First-principles data

DFT-PBE gives ordered Ba1.5Sr0.5Bi [Immm, #71] a volume of 45.1 A^3/atom.

DFT (r2SCAN) predicts that Pb2AlTaO6 [P4/mmm, #123] ((001) plane strained biaxially by +1%, remaining dimensions unchanged) (remark: doubtful) has an effective mass of electrons of 0.45 m_0.

PBE+D3 predicts that SnSSe [P2/m, #10] (uniaxial strain ε = +1% along [001]) (remark: without LO-TO splitting) has a top zone-centre optical mode of 295 cm⁻¹.

DFT-PBEsol gives AgMg3 [P63/mmc, #194] (remark: doubtful) a DOS within ~0.2 eV of EF of 0.290 states/eV per atom.

SevenNet-l3i5 (machine-learned potential) predicts that a free-standing 2D crystal of SnSeTe has a lowest Γ-point phonon frequency excluding acoustic modes (imaginary reported as negative) of -32.42 cm⁻¹.

DFT-PBEsol predicts that MgCdZnO3 [P3m1, #156] ((11-20) plane strained biaxially by +2%, remaining dimensions unchanged) (remark: doubtful) has an εs of 23.2.

PET-OMAD-S (machine-learned potential) gives monoclinic HfO2 [P21/c] (+1.8% shear strain between [001] and [010]) a strain-induced change in total energy of 1.146 meV per atom and a shear stress component of 1.812 GPa.

DFT-PBE gives Bi2FeAlO6 [R3, #146] ((0001)-plane biaxial strain: +1.5%) a volume of 12.6 A^3/atom.

rev-vdW-DF2 predicts that PtAs2 [P-3m1, #164] (C2/m symmetry prior to optimization) has a DOS within ~0.4 eV of EF of 0.487 states/eV per atom and a relative energy (pyrite phase = 0) of 312.5 meV per atom.

DFT-PBE predicts that IrMoO5 [Amm2, #38] has a DOS within ~0.2 eV of EF of 0.260 states/eV per atom.

DFT-PBEsol gives CeGa2 [P6/mmm, #191] (remark: doubtful) a density of states at the Fermi level of 2.034 states/eV per atom and a ⟨vF⟩ of 0.973 10⁵ m/s.

DFT-PBEsol predicts that Zr3V3C4 [P3m1, #156] (at the lattice parameters of Zr3Ti3C4) has a mean nearest-neighbor separation of 2.145 angstrom and a d_avg (V site to first-shell neighbours) of 2.113 angstrom.